- Rb₃Mo₂Br₉ in P6₃/mmc: r2SCAN+U+rVV10 NN Mo–Br separation 2.56 Å, NN Rb–Br separation 3.58 Å
- Zr₄TaN₄ in I4/m: DFT (r2SCAN) NN Ta–N separation 2.20 Å, NN Zr–N separation 2.23 Å
- LaRh₂Pd₃ in Cmmm: DFT (r2SCAN) dNN(Rh–Rh) 2.63 Å, NN Rh–Pd separation 2.66 Å, NN La–Pd separation 3.07 Å
- ZrTi2Mo in P4/mmm: DFT (r2SCAN) NN Ti–Mo separation 2.70 Å, NN Zr–Ti separation 3.05 Å
- CrP₂O₇ in C2/c: r2SCAN+U NN P–O separation 1.50 Å, NN Cr–O separation 1.86 Å
- TaVCr4 in F-43m: DFT (r2SCAN) dNN(Cr–Cr) 2.39 Å, NN Ta–Cr separation 2.81 Å, NN V–Cr separation 2.81 Å
- K₂NpTaO₆ in Fm3̄m: DFT (r2SCAN) NN Ta–O separation 1.99 Å, NN Np–O separation 2.14 Å, NN K–O separation 2.93 Å
- Rb₃TcCl₇ in Cm: r2SCAN+rVV10 NN Tc–Cl separation 2.35 Å, NN Rb–Cl separation 3.20 Å
- Sr₂Ni₂Zn in R3̄m: r2SCAN+rVV10 NN Ni–Zn separation 2.42 Å, NN Sr–Ni separation 2.80 Å
- ScHf₃As₄ in I4/mmm: DFT (r2SCAN) NN Sc–As separation 2.69 Å, NN Hf–As separation 2.70 Å
- CuZr₂Te₄ in Fd3̄m: r2SCAN+rVV10 NN Cu–Te separation 2.52 Å, NN Zr–Te separation 2.91 Å
- β-LiSn in I4₁/amd: DFT (r2SCAN) dNN(Li–Li) 2.94 Å, NN Li–Sn separation 3.01 Å, dNN(Sn–Sn) 3.01 Å
- Sc(OH)₃ in R3̄: DFT (r2SCAN) NN O–H separation 0.98 Å, NN Sc–O separation 2.11 Å
- Sn₄SbTeSe₂ in P2/m: r2SCAN+rVV10 NN Sn–Se separation 2.98 Å, NN Sn–Sb separation 3.05 Å, NN Sn–Te separation 3.10 Å
- Cs2ThI6 in Fm-3m: r2SCAN+rVV10 NN Th–I separation 3.06 Å, NN Cs–I separation 4.22 Å
- Li₂LaTa₂O₇ in I4/mmm: DFT (r2SCAN) NN Ta–O separation 1.88 Å, NN Li–O separation 2.07 Å, NN La–O separation 2.68 Å
- Y2ScRh5B2 in P4/mbm: DFT (r2SCAN) NN Rh–B separation 2.22 Å, NN Y–B separation 2.78 Å, NN Sc–Rh separation 2.79 Å
- Rh₂SeSCl₂ in Cm: r2SCAN+rVV10 NN Rh–S separation 2.30 Å, NN Rh–Se separation 2.39 Å, NN Rh–Cl separation 2.47 Å
- Sr₆Ag₂Au in P2₁/c: DFT (r2SCAN) NN Sr–Au separation 3.05 Å, NN Sr–Ag separation 3.27 Å
- Mg₈Au₂Ga₃ in Cmmm: DFT (r2SCAN) NN Mg–Au separation 2.72 Å, NN Mg–Ga separation 2.83 Å
- Li2SbSe3 in C2/m: DFT (r2SCAN) NN Li–Se separation 2.63 Å, NN Sb–Se separation 2.76 Å
- TaMnFe₄ in F4̄3m: DFT (r2SCAN) dNN(Fe–Fe) 2.39 Å, NN Mn–Fe separation 2.81 Å, NN Ta–Fe separation 2.81 Å
- MnPtCuGa in F4̄3m: DFT (r2SCAN) NN Mn–Cu separation 2.62 Å, NN Pt–Cu separation 2.62 Å, NN Pt–Ga separation 2.62 Å
- Sc4RuRh2Sn in R-3m: DFT (r2SCAN) NN Sc–Ru separation 2.68 Å, NN Sc–Rh separation 2.72 Å, NN Sc–Sn separation 2.92 Å